First-principles data

Calculations on trigonal Ni2Ga2Al in P-3m1 with HSE12s yield a density of states within about 0.4 eV of the Fermi energy of 0.221 states/eV per atom.

Calculations on tetragonal HfTiInGa in P4mm with GGA-PBEsol yield a density of states within about 0.4 eV of the Fermi energy of 0.717 states/eV per atom and a highest zone-center phonon frequency of the computed cell of 249.8 cm⁻¹.

With HSE, we obtain for monoclinic Hf3Pt2Ni in P2_1/m a density of states within about 0.4 eV of the Fermi energy of 0.511 states/eV per atom.

With AM05, we obtain for orthorhombic MgCd2Ga in Cmcm a density of states within about 0.4 eV of the Fermi energy of 0.318 states/eV per atom.

Calculations on orthorhombic MgAu3 in Pmmn with GGA-PBEsol yield a density of states within about 0.4 eV of the Fermi energy of 0.291 states/eV per atom.

With SOGGA, we obtain for trigonal Zn2CrWN4 in P3m1 ((2+2) SL) a density of states within about 0.4 eV of the Fermi energy of 0.136 states/eV per atom.

With GGA-PBEsol, we obtain for trigonal CoNiIr4Si4 in P-3m1 ((1+1) SL) a density of states within about 0.4 eV of the Fermi energy of 0.360 states/eV per atom, a modulus of rigidity (Hill average) of 102.6 GPa, an isotropic Young's modulus in the Voigt–Reuss–Hill (VRH) scheme of 269.3 GPa, a second-order elastic constant C11 of 367.4 GPa, a second-order elastic constant C12 of 188.5 GPa and a second-order elastic constant C13 of 154.4 GPa.

With SCAN, we obtain for orthorhombic La2Pd2Ga4SiGe in Pmm2 ((1+1) SL) a density of states within about 0.4 eV of the Fermi energy of 0.257 states/eV per atom.

With MN15-L, we obtain for SrPt2SnSi in P4/nmm (remark: doubtful: the cells may differ in a second way, such as a distortion that only some of them made, so their differences needn't come from the stated change) a density of states within about 0.4 eV of the Fermi energy of 0.414 states/eV per atom.

With HSE, we obtain for orthorhombic La2Y2GePTe2 in Cmmm ((1+1) SL) a density of states within about 0.4 eV of the Fermi energy of 0.226 states/eV per atom.

Calculations on tetragonal Ta4FeCo in I422 with GGA-PBEsol yield a density of states within about 0.4 eV of the Fermi energy of 1.044 states/eV per atom.

With r²SCAN, we obtain for U2CuAuSn2 in P-6m2 (1 + 1 superlattice) a density of states within about 0.4 eV of the Fermi energy of 0.881 states/eV per atom, a spin polarization near the Fermi level of 44.05 % and a largest local magnetic moment (spin contribution) of 2.450 Bohr magnetons.

Calculations on hexagonal Pt2B in P6_3/mmc with r²SCAN yield a density of states within about 0.4 eV of the Fermi energy of 0.490 states/eV per atom.

With r²SCAN, we obtain for antiperovskite Sc3InC in Pm-3m a density of states within about 0.4 eV of the Fermi energy of 0.208 states/eV per atom.

Calculations on trigonal Ru3AsP in P3m1 ((3+3) SL) with rev-vdW-DF2 yield a density of states within about 0.4 eV of the Fermi energy of 0.660 states/eV per atom.

With r²SCAN, we obtain for rhombohedral Mg4RhNi2Ag in R-3m a density of states within about 0.4 eV of the Fermi energy of 0.431 states/eV per atom.

With TPSS, we obtain for tetragonal Ti2Mn in I4/mmm a density of states within about 0.4 eV of the Fermi energy of 1.317 states/eV per atom.

With v2-sregTM, we obtain for tetragonal CoCuF4 in P-42_1m ((2+2) SL) (remark: doubtful: the run may have ended in a false, metastable or unconverged electronic or spin state) a density of states within about 0.4 eV of the Fermi energy of 0.874 states/eV per atom, a spin polarization near the Fermi level of -49.74 % and a largest local magnetic moment (spin contribution) of 2.834 Bohr magnetons.

With DFT-LDA, we obtain for tetragonal Hf2Zr2C in P4/mmm ((1+1) SL) a density of states within about 0.4 eV of the Fermi energy of 1.033 states/eV per atom.

Calculations on Ti2W4MnCo in P-4m2 (1 + 1 superlattice) with DFT-LDA yield a density of states within about 0.4 eV of the Fermi energy of 0.827 states/eV per atom and a largest local magnetic moment (spin contribution) of 0.000 Bohr magnetons.

Calculations on hexagonal CaHgGe in P6_3/mmc with MS2 (remark: doubtful) yield a density of states within about 0.4 eV of the Fermi energy of 0.225 states/eV per atom.

Calculations on Ca4Co3Ir3Pb2 in R-3m (1 + 1 superlattice) with GGA-PBEsol yield a density of states within about 0.4 eV of the Fermi energy of 1.021 states/eV per atom, a spin polarization near the Fermi level of -33.37 % and a largest local magnetic moment (spin contribution) of 1.217 Bohr magnetons.

Calculations on hexagonal AgPtB in P-6m2 ((2+2) SL) with AM05 yield a density of states within about 0.4 eV of the Fermi energy of 0.300 states/eV per atom.

With DFT-LDA, we obtain for tetragonal PtMn2Ni2 in P4/m ((1+1) SL) a density of states within about 0.4 eV of the Fermi energy of 0.947 states/eV per atom, a spin polarization near the Fermi level of 26.42 % and a largest local magnetic moment (spin contribution) of 3.318 Bohr magnetons.